First-principles data

the reaction CH2CHCC* → CHCHCC* + H* on Al/Co-terminated CoAl(110) was studied in RPBE//rev-vdW-DF2 (remark: not checked against measurements), where its reaction energy with each species adsorbed separately equals -0.38 eV.
Within rev-vdW-DF2, the reaction SiH3N(CH3)2* → SiH2N(CH3)2* + H* on Si-terminated Mo3Si(110) (remark: not checked against measurements) is found to have a reaction energy with each species adsorbed separately of 0.24 eV.
The reaction Ru(EtCp)2 → C14H17Ru* + H* (by C-H scission; Ru(EtCp)2 = bis(ethylcyclopentadienyl)ruthenium) at a full inhibitor layer of pentanenitrile (bound by BuCN → C5H8N* + ½ H2; 2.5 per nm²) on clean Ru(0001) (cell footprint 1.57 nm²) was studied in rev-vdW-DF2//r2SCAN+rVV10 (remark: not checked against measurements), where its energy of the adsorbed products relative to the separated reactants equals -0.04 eV.
Within rev-vdW-DF2, the reaction SiH3Cl* → SiH2Cl* + H* on Si/Ti-terminated C54-TiSi2(131) (axes a < b < c) (remark: not checked against measurements) is found to have a reaction energy with each species adsorbed separately of -0.27 eV.
the elementary step AlBr2* → AlBr* + Br* on the Al-terminated (110) surface of γ-TiAl was studied in optB88-vdW//rev-vdW-DF2 (remark: this method puts whole depositions too far uphill), where its reaction energy with each species adsorbed separately equals 0.21 eV.
Within rev-vdW-DF2, MoOBr(ads) → MoO(ads) + Br(ads) on the Mo(111) surface (remark: this method puts whole depositions too far uphill) is found to have a reaction energy with each species adsorbed separately of -0.07 eV.
Within HSE06-D3(BJ)//r2SCAN+rVV10, the reaction H* + H* → H2(g) (recombinative desorption) at neighbouring atoms of two dimers in one row (Ge-H and Ge-H) on H-covered Si0.5Ge0.5(001) 2×1 surface, epitaxially strained by −2.0% to match Si (cell cross-section 2.36 nm² parallel to the surface) (remark: not checked against measurements; one random arrangement of the alloy) is found to have a reaction energy including product desorption of 1.81 eV, a reaction energy, final state = products on the surface before desorption of 1.74 eV and a desorption energy of the gas-phase product of 0.08 eV.
Within optB88-vdW//rev-vdW-DF2, the fragmentation of surface-bound MoO2(NH)Cl2 into surface-bound MoO2Cl2 and NH on the (001) face of beta-Mo2N terminated by molybdenum and nitrogen (remark: this method puts whole depositions too far uphill) is found to have a reaction energy with each species adsorbed separately of -1.42 eV.